Simulation summary

DFT-LDA gives BaSnS3 (barium tin sulfide) in Pm-3m, no. 221 (12 GPa) an average volume per atom of 21.6 Å³ per atom.